Compound & Symmetry & Theory & Result \\
\hline
Ba2CoO4 & P21/c & r²SCAN+U & mean Bader basin volume (Ba) 23.7 Å³; mean Bader basin volume (Co) 8.8 Å³; mean Bader basin volume (O) 15.7 Å³ \\
C$_9$H$_{15}$N$_3$O$_6$S & #2 & r²SCAN+rVV10 & mean Bader basin volume (C) 7.9 Å³; mean Bader basin volume (H) 3.5 Å³; mean Bader basin volume (O) 16.8 Å³; mean Bader basin volume (N) 14.1 Å³; mean Bader basin volume (S) 24.1 Å³ \\
C$_{18}$H$_{16}$N$_6$ & #14 & r²SCAN+rVV10 & mean Bader basin volume (C) 10.1 Å³; mean Bader basin volume (H) 6.0 Å³; mean Bader basin volume (N) 14.3 Å³ \\
YSc$_3$O$_6$ & #11 & r2SCAN meta-GGA & mean Bader basin volume (Y) 11.8 Å³; mean Bader basin volume (Sc) 8.4 Å³; mean Bader basin volume (O) 13.0 Å³ \\
BiV2O6 & P-1 & r²SCAN+U & mean Bader basin volume (Bi) 17.2 Å³; mean Bader basin volume (V) 6.8 Å³; mean Bader basin volume (O) 13.6 Å³ \\
CuZrNS & #166 & r2SCAN meta-GGA & mean Bader basin volume (Cu) 11.7 Å³; mean Bader basin volume (Zr) 11.5 Å³; mean Bader basin volume (N) 13.5 Å³; mean Bader basin volume (S) 20.2 Å³ \\
VP$_4$ & #15 & r2SCAN meta-GGA & mean Bader basin volume (V) 10.4 Å³; mean Bader basin volume (P) 18.1 Å³ \\
SrMg3Pt & P21/m & r2SCAN meta-GGA & mean Bader basin volume (Sr) 20.5 Å³; mean Bader basin volume (Mg) 18.6 Å³; mean Bader basin volume (Pt) 47.2 Å³ \\
LiNpSbS$_4$ & #74 & r²SCAN+rVV10 & mean Bader basin volume (Li) 4.2 Å³; mean Bader basin volume (Np) 19.1 Å³; mean Bader basin volume (Sb) 19.8 Å³; mean Bader basin volume (S) 32.6 Å³ \\
RbNa$_2$AuO$_2$ & #58 & r2SCAN meta-GGA & mean Bader basin volume (Rb) 25.8 Å³; mean Bader basin volume (Na) 9.2 Å³; mean Bader basin volume (Au) 31.4 Å³; mean Bader basin volume (O) 18.6 Å³ \\
Hf$_2$Co$_2$Pt & #127 & r2SCAN meta-GGA & mean Bader basin volume (Hf) 12.9 Å³; mean Bader basin volume (Co) 14.5 Å³; mean Bader basin volume (Pt) 22.5 Å³ \\
TiFe$_3$ & #63 & r2SCAN meta-GGA & mean Bader basin volume (Ti) 9.7 Å³; mean Bader basin volume (Fe) 13.4 Å³ \\
Ti4Bi2P & I4/mcm & r2SCAN meta-GGA & mean Bader basin volume (Ti) 12.2 Å³; mean Bader basin volume (Bi) 33.3 Å³; mean Bader basin volume (P) 17.8 Å³ \\
In3Ga9Al2 & Immm & r2SCAN meta-GGA & mean Bader basin volume (In) 23.0 Å³; mean Bader basin volume (Ga) 19.8 Å³; mean Bader basin volume (Al) 14.2 Å³ \\
CaInGaSn & #47 & r2SCAN meta-GGA & mean Bader basin volume (Ca) 14.0 Å³; mean Bader basin volume (In) 26.7 Å³; mean Bader basin volume (Ga) 25.1 Å³; mean Bader basin volume (Sn) 31.0 Å³ \\
Ba$_2$Rh$_2$Ga & #166 & r²SCAN+rVV10 & mean Bader basin volume (Ba) 46.0 Å³; mean Bader basin volume (Rh) 22.8 Å³; mean Bader basin volume (Ga) 17.8 Å³ \\
IrZn$_2$Ga & #194 & r2SCAN meta-GGA & mean Bader basin volume (Ir) 21.6 Å³; mean Bader basin volume (Zn) 13.1 Å³; mean Bader basin volume (Ga) 13.7 Å³ \\
Sc2Rh2Ga3 & C2/m & r2SCAN meta-GGA & mean Bader basin volume (Sc) 11.3 Å³; mean Bader basin volume (Rh) 22.1 Å³; mean Bader basin volume (Ga) 16.7 Å³ \\
ScPd$_2$Al$_3$ & #191 & r2SCAN meta-GGA & mean Bader basin volume (Sc) 12.4 Å³; mean Bader basin volume (Pd) 27.0 Å³; mean Bader basin volume (Al) 11.0 Å³ \\
HfZrFeNi & F-43m & r2SCAN meta-GGA & mean Bader basin volume (Hf) 14.7 Å³; mean Bader basin volume (Zr) 14.1 Å³; mean Bader basin volume (Fe) 18.0 Å³; mean Bader basin volume (Ni) 17.7 Å³ \\
SrLa2Co3O9 & P-1 & r²SCAN+U & mean Bader basin volume (Sr) 15.1 Å³; mean Bader basin volume (La) 17.0 Å³; mean Bader basin volume (Co) 6.9 Å³; mean Bader basin volume (O) 11.0 Å³ \\
Ag6Al5 & Cm & r2SCAN meta-GGA & mean Bader basin volume (Ag) 19.3 Å³; mean Bader basin volume (Al) 13.1 Å³ \\
Rb$_2$MnCl$_2$F$_4$ & #139 & r²SCAN+U & mean Bader basin volume (Rb) 26.4 Å³; mean Bader basin volume (Mn) 6.8 Å³; mean Bader basin volume (Cl) 29.0 Å³; mean Bader basin volume (F) 15.6 Å³ \\
CaAg$_4$Zn$_2$ & #139 & r2SCAN meta-GGA & mean Bader basin volume (Ca) 13.7 Å³; mean Bader basin volume (Ag) 21.1 Å³; mean Bader basin volume (Zn) 15.2 Å³ \\
SrYPt2Zn2 & P-3m1 & r2SCAN meta-GGA & mean Bader basin volume (Sr) 19.8 Å³; mean Bader basin volume (Y) 14.7 Å³; mean Bader basin volume (Pt) 30.5 Å³; mean Bader basin volume (Zn) 17.7 Å³ \\
NaVSe$_2$F$_2$ & #4 & r2SCAN meta-GGA & mean Bader basin volume (Na) 9.5 Å³; mean Bader basin volume (V) 9.1 Å³; mean Bader basin volume (Se) 31.7 Å³; mean Bader basin volume (F) 16.7 Å³ \\
SrPd$_6$Bi$_4$ & #187 & r2SCAN meta-GGA & mean Bader basin volume (Sr) 19.8 Å³; mean Bader basin volume (Pd) 20.3 Å³; mean Bader basin volume (Bi) 24.2 Å³ \\
C$_5$HF$_4$N & #62 & r²SCAN+rVV10 & mean Bader basin volume (C) 7.7 Å³; mean Bader basin volume (H) 5.4 Å³; mean Bader basin volume (N) 15.0 Å³; mean Bader basin volume (F) 15.2 Å³ \\
Ca8In & I4/mmm & r2SCAN meta-GGA & mean Bader basin volume (Ca) 34.0 Å³; mean Bader basin volume (In) 71.3 Å³ \\
CsAl(NH$_2$)$_4$ & #85 & r²SCAN+rVV10 & mean Bader basin volume (Cs) 34.3 Å³; mean Bader basin volume (Al) 3.8 Å³; mean Bader basin volume (N) 18.6 Å³; mean Bader basin volume (H) 3.7 Å³ \\
LaY$_2$Sn$_7$ & #65 & r2SCAN meta-GGA & mean Bader basin volume (La) 22.6 Å³; mean Bader basin volume (Y) 17.6 Å³; mean Bader basin volume (Sn) 30.2 Å³ \\
ZrF4·3H2O & P-1 & r²SCAN+rVV10 & mean Bader basin volume (Zr) 9.4 Å³; mean Bader basin volume (O) 15.7 Å³; mean Bader basin volume (H) 1.5 Å³; mean Bader basin volume (F) 14.7 Å³ \\